{"compound": "diamond-cubic Ge", "space_group": "Fd-3m", "system": "Ag on Ge's site, at the measured lattice, charge -2, spin 1/2, about Cs symmetry", "method": "DD-PBE0 on HSE06 geometries", "remark": "probably depends on the cell's size; sensitive to the k-mesh", "total spin population on the Ag atoms [electrons]": 0.12, "total spin population on the Ge atoms [electrons]": 0.88}
{"compound": "AlInP2", "space_group": "P-4m2, tetragonal", "system": "Al-site Ti", "method": "r2SCAN with HSE06 band edges", "remark": "this method missed its lab check", "most positive stable charge [e]": 1, "lowest thermodynamically stable charge state [e]": -1}
{"compound": "the reaction Ni(PF3)4* → Ni(PF3)3* + PF3* on Ni/Si-terminated NiSi(111) precovered with 2.6 H per nm²", "system": "1.54 nm² cell", "method": "r2SCAN+rVV10//rev-vdW-DF2", "remark": "the same calculation in rev-vdW-DF2 missed its lab check on clean surfaces' barriers", "energy barrier for the surface reaction from the adsorbed initial state [eV]": 1.47, "ETS relative to the gas-phase reactant [eV]": 0.86}
{"compound": "Ruddlesden-Popper Sr5Ti4O13 supercell (2 f.u.) in which Ca replaces 2 of the Sr atoms", "system": "lowest arrangement found, stress-free, space group Cc, the ideal Ruddlesden-Popper cell's axes a ≤ b", "method": "DFT-PBEsol", "remark": "not checked against measurements; the cell is polar, so this may be a frozen ferroelectric's response; includes local shifts around the defects", "polarization P from ionic displacements and formal charges [μC/cm²]": 6.9}
{"compound": "reaction AlI3* → AlI2* + I* on Al-terminated γ-TiAl(110) precovered with 8.8 Cl per nm²", "system": "in-plane cell area 1.37 nm²", "method": "harmonic transition-state theory on rev-vdW-DF2", "remark": "this method missed its lab check on clean surfaces' barriers; the layer has a lower arrangement that the search missed; the surface itself rearranges; the layer rearranges into a higher form than its reference, and a lower one may exist; the search may have missed a lower arrangement of the layer; may include a further rebuilding of the surface; the layer is metastable; any barrier to entering the layer is left out; may be too fast, as any rise to the separated fragments isn't counted", "log₁₀ of the reaction probability per gas-surface collision at 300 °C, without blocking by the layer": 0.0}
{"compound": "gallium zinc oxide (amorphous, 2 Ga per 1 Zn)", "system": "O atom (bonded to 2 Ga and 1 Zn; 3.35 Å from the defect) at interstitial H (charge -1; as a hydroxyl; nearest metals Ga at 2.4 Å, Zn at 2.6 Å, Zn at 2.7 Å, Zn at 3.1 Å and Ga at 3.2 Å)", "method": "DFT (r2SCAN)", "remark": "such values missed their lab check; a learned potential made the glass; metals trap two of the electrons", "C_Q(¹⁷O) [MHz]": 5.48, "electric field gradient asymmetry parameter": 0.58}
{"compound": "Ni(PF3)4 on Al/Ni-terminated NiAl(110) in the presence of preadsorbed CH3CH(CH2)CH3 (1.8 × 10¹⁴ cm⁻²)", "system": "in-plane cell area 1.64 nm²", "method": "r2SCAN+rVV10//rev-vdW-DF2", "remark": "the same calculation in rev-vdW-DF2 missed its lab check on clean surfaces", "adsorption energy, with more negative values meaning stronger binding [eV]": -0.73, "adsorption energy penalty vs. the clean surface (positive = weaker binding) [eV]": -0.21}
{"compound": "gas-phase ligand exchange between WH2Br3 and SiH4 to form WH3Br2 and SiH3Br", "method": "ωB97M-V//ωB97X-D3(BJ)", "Eckart tunneling coefficient of the highest-lying transition state at 100 °C": 1, "Eckart tunneling coefficient of the highest-lying transition state at 200 °C": 1, "Eckart tunneling coefficient of the highest-lying transition state at 300 °C": 1, "Eckart tunneling coefficient of the highest-lying transition state at 400 °C": 1}
{"compound": "NH3-facilitated splitting of the Si–N linkage of Si(OH)3-NHSi(OH)3 (a molecular model of silicon nitride) by water in aqueous media", "system": "microsolvated by 3 extra waters, 1 mol/L etchant, associative route, not the most favorable path found", "method": "r2SCAN-D4/SMD//B3LYP-D4", "remark": "this method missed its lab check; ωB97M-V's Si-N barriers are far below those from measured etch rates", "free energy of activation ΔG_act (25 °C, max. rise from reactants or any prior minimum) [kJ mol⁻¹]": 50.2}
{"compound": "GaAlAs2 (P-4m2) with a substitutional Cd concentration of 6.8×10²⁰/cm³ (6.25% of Ga lattice sites)", "system": "ordered alloy, periodic dopants in charge state q = 0, undoped lattice parameters from r2SCAN, w/o SOC", "method": "TASK on r2SCAN geometries", "remark": "not checked against measurements", "ΔE on doping of the lowest split VBM level [eV]": -0.571, "spectral weight of the lowest sublevel of the split valence band edge [%]": 8, "energy shift upon doping of the second-lowest component of the split valence band maximum [eV]": 0.117, "share of the valence-band-edge spectral weight in the second-lowest split level [%]": 91}
{"compound": "α-AlF3(11-20)", "system": "reaction Al(C2H5)2* + F* + C2H6(g) → Al(C2H5)3* + HF(g) at a top Al atom (originally bonded to 5 F), surface area of 1.39 nm² per cell", "method": "HSE06-D3(BJ)//r2SCAN+rVV10", "remark": "not checked against measurements; a state may be metastable", "reaction energy of the ligand's uptake [eV]": 2.56}
{"compound": "interstitial chlorine in amorphous gallium zinc oxide (Ga:Zn = 1:2)", "system": "at a site where it is a chloride anion at net charge -1, Cl bound to Zn neighbors at 2.30 and 2.38 Å, electron chemical potential at the CBM, μ_Cl = ½μ(Cl2)", "method": "DD-PBE0", "remark": "a learned potential made the glass; not checked against measurements; one site in one model; may include the glass's own relaxation; includes a lasting rearrangement of the glass", "defect formation energy, q = -1 [eV]": -2.30}